We ran HSEsol on the lanthanum titanium antimonide LaTiSb2 (No. 129) and found that its calculated bandgap is 0.00 eV.
When Cd5HgS4Te2 (No. 1) is calculated with r2SCAN50 (remark: doubtful), the calculated widest band gap in the vicinity of the Fermi level is 2.959 eV and the calculated E_gap (HOMO-LUMO) is 2.959 eV.
We ran hybrid DFT (HSE06) on the neutral point defect Se_{S} in ordered BaS0.25Se0.75 (No. 166) (32-atom cell, from the pure elements) (remark: doubtful: it includes the strain energy of another functional's geometry) and found that its E_form is 0.04 eV.
When the (11-20) face of Ti4AlGeN2 (No. 187) (7.4 Å film) is calculated with HISS, the near-Fermi-level density of states (DOS, window half-width ≈ 0.2 eV) is 0.349 states/eV per atom.
We ran r2SCAN-L on the neutral point defect B_{i} in niobium tungsten sulfide Nb3WS8 (No. 8) (36-atom cell, from the pure elements) (remark: doubtful: it includes the strain energy of another functional's geometry) and found that its E_form is 0.33 eV.
We ran DFT (PBEsol) on the point defect Ta_{Hf} (6-fold site) in HfGeSiN4 (No. 8) (1 in 4) and found that its substitutional energy is 1.51 eV.
When the point defect Cl_{S} in WSeS (No. 187) (1 in 8) is calculated with r2SCAN+rVV10, the cell length a is 3.247 Å, the c-axis lattice parameter is 12.83 Å, the mean distance between the dopant and its 3 nearest neighbours is 2.550 Å and the volume change per atom is 0.647 %.
When Sc4ZrTaCo6 intermetallic (No. 139) is calculated with DFT (r2SCAN), the ΔEf is -0.33 eV atom⁻¹.
When the neutral point defect Pd_{Ga} in MnPd2Ga intermetallic (No. 123) (32-atom cell) is calculated with PBEsol+DMFT, the largest persistent d-electron local moment in the paramagnet is 3.956 μB and the max. instantaneous d moment is 4.041 μB.
We ran hybrid DFT (HSE06) on the (001) face of zirconium niobium nitride Zr3NbN3 (No. 63) (11.5 Å film) and found that its near-Fermi-level density of states (DOS, window half-width ≈ 0.2 eV) is 0.425 states/eV per atom.
We ran r2SCAN+SOC on the (100) surface of MgY4Te5 (I4/m) (9.6 Å film) (remark: doubtful: it includes the strain energy of another functional's geometry) and found that its surface energy is 0.49 J/m2.
We ran rVV10 on a two-dimensional structure of ordered SnS0.5Se1.5 (No. 8) (2 layers) and found that its cleaving energy is 0.38 J/m2.
Experimentally, undoped AlN (2H, P63mc) has a band gap of 6.2 eV (300 K). When the point defect In_{Al} in aluminum nitride AlN (No. 136) (1 in 32) is calculated with GW (G₀W₀@PBEsol), the calculated widest band gap in the vicinity of the Fermi level is 4.990 eV and the calculated E_gap (HOMO-LUMO) is 4.990 eV.
When CoPtNi3Al3 (Pm) is calculated with hybrid DFT (HSE06), the near-Fermi-level density of states (DOS, window half-width ≈ 0.4 eV) is 0.354 states/eV per atom.
We ran r2SCAN+rVV10 on a two-dimensional structure of ZrPt2Se5Te (No. 8) (3 layers) and found that its calculated minimum direct band gap is 0.686 eV.
We ran r2SCAN+SOC on MgY6Ru5 (Immm) and found that its near-Fermi-level density of states (DOS, window half-width ≈ 0.4 eV) is 0.597 states/eV per atom.